Computed values

We ran harmonic transition-state theory on optB88-vdW//rev-vdW-DF2 on the reaction MoH2Cp2* → MoHCp2* + H* on Mo/Si-terminated tetragonal MoSi2(110) (remark: the same calculation in rev-vdW-DF2 missed its lab check on barriers) and found that its log10 of the forward rate constant in s⁻¹ (200 °C) is 9.7, its log10 of the forward rate constant in s⁻¹ (300 °C) is 10.3, its log10 of the forward rate constant in s⁻¹ (400 °C) is 10.7, its log10 of the backward rate constant in s⁻¹ (300 °C, per site at unit coverages) is 12.5 and its log10 of the reaction probability per collision from the gas (300 °C) is 0.0.

When an ordered monolayer of the phosphonic acid C4H11O3P (R-PO(OH)2 → RPO3H* + ½ H2, R = butyl) on bare Ti(0001) substrate (4.49 molecules per nm², 1 per cell) is calculated with rev-vdW-DF2 (remark: r2SCAN+rVV10's magnetism here may be an artefact; without spin, though the layer may be magnetic), the number of gauche bonds in the tails is 0 per cell, the mean number of bonds to the surface is 4 per molecule and the mean bond length from the molecule's O to the surface's Ti is 2.18 Å.

We ran r2SCAN+rVV10 on O-doped wurtzite Al0.75Sc0.25N with O on 6.25% of anion sites and charge-compensating vacancies on 2.08% of cation sites ((0001) film at -2% biaxial strain, one quasi-random Al35Sc12N45O3 cell, uniform polarization reversal through the layered hexagonal structure) (remark: not checked against measurements) and found that its switching barrier is 427.3 meV per formula unit and its energy of the reversed state relative to the start, with the dopants left in place is 11.1 meV per formula unit.

When AlHI2* → AlI2* + H* on Al/Cu-terminated η2-CuAl(001) (axes b < c < a) is calculated with r2SCAN+rVV10//rev-vdW-DF2 (remark: this method puts whole depositions too far uphill), the reaction energy (each species adsorbed separately) is 0.21 eV.

We ran harmonic transition-state theory on optB88-vdW//rev-vdW-DF2 on the elementary step (CH3)3CNH2(ad) → CH3C(CH2)(CH3)NH2(ad) + H(ad) on acac-modified Ir(111) (ligand density 3.1 nm⁻²) (1.61 nm² cell, acac: acetylacetonate) (remark: the same calculation in rev-vdW-DF2 missed its lab check on clean surfaces' barriers; the layer has a lower arrangement that the search missed; the layer rearranges into a higher form than its reference, and a lower one may exist; the search may have missed a lower arrangement of the layer; any barrier to entering the layer is left out; may be too fast, as any rise to the separated fragments isn't counted) and found that its log10 of the reaction probability per collision from the gas (300 °C, if the layer doesn't block it) is -8.9.

We ran r2SCAN-D4//ωB97X-D3(BJ) on the gas-phase dissociative electron attachment e⁻ + MnCp(CO)2(NCMe) → MnCp(CO)(NCMe)⁻ (rearranged) + CO (NCMe: acetonitrile) (remark: not checked against measurements; the double hybrid and the other functionals disagree; a ground state's spin is unsure) and found that its thermochemical threshold energy at 0 K is 1.01 eV.

We ran RPBE ΔSCF on r2SCAN+rVV10 geometries on an F atom (bonded to Ti of the surface) of reacted CF (split into C (on N and Ti) and F (on Ti)) on pristine TiN(100) (coverage 0.86 per nm²) (remark: its lab check passed, but had no case like this; other products may be lower) and found that its core-level F 1s binding energy (from the Fermi level, calibrated to one measured line) is 683.91 eV.

When La on Ru's site in RuSi (Pm-3m) is calculated with RPBE on r2SCAN geometries (remark: not checked against measurements), the solution energy (against bulk La and bulk Ru) is 5.50 eV.

We ran DFT (PBEsol) on the band of the antisymmetric Si-O stretch of O bonded to C and Si (mixed with the O-C stretch of CH3 bonded to O; one mode per cell) at the reacting site after the step O-H* + SiPh(OMe)3 → O-SiPh(OMe)2* + MeOH on amorphous SiO2 with 4.1 OH/nm² (1.5 nm² cell) (remark: not checked against measurements; one small patch, and a learned potential made the glass; the product may have lower forms; rough, from few k-points) and found that its infrared intensity (per cell, summed over both in-plane directions) is 180 km/mol.

When a vacant Si site near the interface of SiO2 on 4H-SiC(1-100) (3.8 Å into the 4H-SiC from interface 2, at a site bonded to 4 C) is calculated with hybrid DFT (HSE06) (remark: one site in one model; the defect moves or rebonds away from this site), the net spin moment (charge state +1) is 1 μB, the shortest distance across the vacancy, C-C (charge state +1) is 1.56 Å and the largest Hirshfeld spin of one atom, on C (charge state +1) is 0.47 μB.

When an O atom (bonded to 3 In; 3.52 Å from the defect) at an O vacancy with one H 3.1 Å away (charge -1; as H on metal; the missing O was bonded to 4 In; the metals nearest to the vacant site are In at 1.7 Å, In at 1.9 Å, In at 2.2 Å, In at 3.1 Å and In at 3.7 Å) in amorphous In-Ga-Zn-O (In:Ga:Zn = 10:1:1) is calculated with DFT (r2SCAN) (remark: not checked against measurements; a learned potential made the glass; it may ionize in a larger cell; metals trap two of the electrons, and in HSE06 such forms are almost never as stable as charge +1; without the cell's charged background, about 0.2 eV higher per unit of positive charge; with the core hole its sign may differ), the initial-state O 1s binding-energy shift (relative to its element's mean in the defect-free film) is -0.29 eV and the initial-state O 1s binding-energy shift (relative to the same atom without the defect) is -0.28 eV.

We ran HSE06//r2SCAN+rVV10 on the removal of one surface atom as CI4(g) on H-covered 4H-SiC(0001) face (H:Si = 1:1 in the top layer) after 12.2 H per nm² are replaced by I (0.98 nm² cell) (remark: not checked against measurements; a rebuilt layer, which a real surface needn't reach; an upper bound; on the hexagonally stacked one of this polytype's two terraces) and found that its removal energy (at the easiest site found, with any ligands taken from the surface) is 2.95 eV.